compound, system, method, result
first transition state in the aqueous oxidation of the Si-H bond of Si(SiH3)(OH)2-H (a cluster model of silicon) by H2O2 with NH3, "3 further explicit waters, etchant at 1 mol/L, its parts already together, multistep oxidation; at this point: Si-O forms", B3LYP-D4/C-PCM, Si-H distance (bond to the leaving group) 1.506 Å; magnitude of the imaginary frequency 100 cm-1; Si-O distance (forming bond) 2.340 Å; angle between the forming bond and the bond to the leaving group 176 degrees
second transition state in the aqueous oxidation of the Si-H bond of SiH(SiH3)F-H (a cluster model of silicon) by peracetic acid, "3 further explicit waters, etchant at 1 mol/L, multistep oxidation; at this point: H-O forms, Si-H breaks, O-O breaks and H transfer", B3LYP-D4/C-PCM, Si-H distance (bond to the leaving group) 1.584 Å; magnitude of the imaginary frequency 541 cm-1
the gas-phase ligand exchange SiH2(CH3)(N(CH3)2) + AlH3 → SiH3N(CH3)2 + AlH2(CH3), -, ωB97X-D3(BJ), Si-H distance (new bond in the first product) 1.49 Å; Si-H Mayer bond order (new bond in the first product) 0.95; Hirshfeld charge on the Si in the first product 0.34 e; Al-C distance (new bond in the second product) 1.95 Å; Al-C Mayer bond order (new bond in the second product) 1.07; Hirshfeld charge on the Al in the second product 0.52 e
transition state in the aqueous oxidation of the Si-H bond of SiH(GeH3)2-H (a cluster model of SiGe) by peracetic acid, "3 further explicit waters, etchant at 1 mol/L, one-step oxidation; at this point: Si-O forms, H-O forms, Si-H breaks, O-O breaks and H transfer", B3LYP-D4/C-PCM, Si-H distance (bond to the leaving group) 1.561 Å; magnitude of the imaginary frequency 595 cm-1; Si-O distance (forming bond) 1.817 Å; angle between the forming bond and the bond to the leaving group 62 degrees
the transition state in the aqueous oxidation of the Si-H bond of Si(SiH3)3-H (a cluster model of silicon) by HO2⁻, "6 further explicit waters, etchant at 1 mol/L, one-step oxidation; at this point: Si-O forms, H-O forms, Si-H breaks and O-O breaks", B3LYP-D4/C-PCM, Si-H distance (bond to the leaving group) 1.581 Å; magnitude of the imaginary frequency 662 cm-1; Si-O distance (forming bond) 1.815 Å; angle between the forming bond and the bond to the leaving group 59 degrees
the first transition state in the aqueous oxidation of the Si-H bond of Si(SiH3)2(OH)-H (a cluster model of silicon) by H2O2, "3 further explicit waters, etchant at 1 mol/L, multistep oxidation; at this point: Si-O forms and H transfer", B3LYP-D4/C-PCM, Si-H distance (bond to the leaving group) 1.543 Å; magnitude of the imaginary frequency 280 cm-1; Si-O distance (forming bond) 2.001 Å; angle between the forming bond and the bond to the leaving group 174 degrees
transition state of the gas-phase protolysis SiH3N(CH3)2 + (CH3)3CNH2 → SiH2(N(CH3)2)(NHC(CH3)3) + H2, S = 0 pathway, ωB97X-D3(BJ), Si-H distance (breaking bond) 1.92 Å; Si-H Mayer bond order (breaking bond) 0.43; H-N distance (breaking bond) 1.24 Å; H-N Mayer bond order (breaking bond) 0.44; Si-N distance (forming bond) 1.87 Å; Si-N Mayer bond order (forming bond) 0.72
second intermediate in the aqueous cleavage of the Si-H bond of SiH2(NH2)-H (a cluster model of hydrogen-rich nitride or polysilazane) by HF, "3 further explicit waters, etchant at 1 mol/L, associative path; at this point: adduct", B3LYP-D4/C-PCM, Si-H distance (bond to the leaving group) 1.510 Å
"first transition state in the aqueous cleavage of the Si-H bond of Si(OH)-H on an edge of a ten-atom cage cut from silicon and capped with H, as on a (100) face (a cluster model of silicon) by water (helped by NH3)", "3 further explicit waters, etchant at 1 mol/L, associative path; at this point: Si-O forms and H transfer", B3LYP-D4/C-PCM, Si-H distance (bond to the leaving group) 1.497 Å; magnitude of the imaginary frequency 826 cm-1; Si-O distance (forming bond) 1.906 Å; angle between the forming bond and the bond to the leaving group 85 degrees
third intermediate in the aqueous oxidation of the Si-H bond of SiH(NH2)2-H (a cluster model of hydrogen-rich nitride or polysilazane) by HO2⁻, "3 further explicit waters, etchant at 1 mol/L, multistep oxidation; at this point: adduct", B3LYP-D4/C-PCM, Si-H distance (bond to the leaving group) 1.537 Å
gas-phase oxidative addition Mo(EtCp)2 + SiH4 → MoH(EtCp)2(SiH3), -, ωB97X-D3(BJ), "Si-H distance (broken bond, in the product) 2.36 Å; Si-H Mayer bond order (broken bond, in the product) 0.08; Mo-Si distance (new bond in the product) 2.48 Å; Mo-Si Mayer bond order (new bond in the product) 0.90; Mo-H distance (new bond in the product) 1.68 Å; Mo-H Mayer bond order (new bond in the product) 0.76"
"SiH2Cl2 + HBr → SiHBrCl2 + H2 TS (protolysis, gas phase)", S = 0 pathway, ωB97X-D3(BJ), Si-H distance (breaking bond) 1.68 Å; Si-H Mayer bond order (breaking bond) 0.44; H-Br distance (breaking bond) 1.84 Å; H-Br Mayer bond order (breaking bond) 0.28; Si-Br distance (forming bond) 2.61 Å; Si-Br Mayer bond order (forming bond) 0.64
the transition state of the gas-phase abstraction SiH(CH3)3 + CF3 → Si(CH3)3 + CHF3, doublet path, ωB97X-D3(BJ), Si-H distance (breaking bond) 1.63 Å; Si-H Mayer bond order (breaking bond) 0.64; C-H distance (forming bond) 1.57 Å; C-H Mayer bond order (forming bond) 0.33
gas-phase ligand-exchange reaction SiH2(OCH3)2 + AlH3 → SiH3OCH3 + AlH2(CH3O), -, ωB97X-D3(BJ), Si-H distance (new bond in the first product) 1.48 Å; Si-H Mayer bond order (new bond in the first product) 0.96; Hirshfeld charge on the Si in the first product 0.38 e; Al-O distance (new bond in the second product) 1.69 Å; Al-O Mayer bond order (new bond in the second product) 1.17; Hirshfeld charge on the Al in the second product 0.56 e
first transition state in the aqueous oxidation of the Si-H bond of SiH2(OH)-H by H2O2, "3 further explicit waters, etchant at 1 mol/L, multistep oxidation; at this point: Si-O forms and 2 H transfers", B3LYP-D4/C-PCM, Si-H distance (bond to the leaving group) 1.493 Å; magnitude of the imaginary frequency 449 cm-1; Si-O distance (forming bond) 1.910 Å; angle between the forming bond and the bond to the leaving group 88 degrees